| Compound | Space group | Case | Method | Remark | ¹⁷⁷Hf Fermi contact hyperfine interaction [MHz] | ¹⁷⁷Hf anisotropic hyperfine parameter b (A∥ = a + 2b) [MHz] |
|---|---|---|---|---|---|---|
| baddeleyite-type hafnium oxide | - | pair made of substitutional sulfur on the oxygen site and an oxygen vacancy, charge +1, spin 1/2, on the O site with 3 Hf at a mean 2.08 Å and the O site with 3 Hf at a mean 2.08 Å, about C1 symmetry, nucleus: Hf with 7 O at 2.04 to 2.24 Å, 3.47 Å from the atom with the most spin | PBEsol on HSE06 geometries | hardly checked against measurements for such a metal; the orbital term is left out, and may be large; the isotropic part lacks core polarization | 15.5 | 0.50 |
| ordered Hf0.5Zr0.5O2 | Pc, monoclinic | substitutional cobalt on the hafnium site, polar orthorhombic phase, Hf and Zr in alternate (001) planes, charge 0, spin 5/2, about C1 symmetry, nucleus: Hf with 7 O at 2.01 to 2.35 Å, 3.97 Å from the atom with the most spin | r2SCAN on HSE06 geometries | hardly checked against measurements for such a metal; a lower, rearranged state exists; the isotropic part lacks core polarization | -2.04 | -0.07 |